{"compound": "Mo at the Σ = 9 (221)[1-10] symmetric tilt grain boundary in fcc Cu", "system": "substituting for Cu, 2.61 solute atoms per nm²", "method": "r²SCAN", "remark": "the functionals differ on the solute's moment", "moment on the Mo solute atom [μ_B]": 0.68}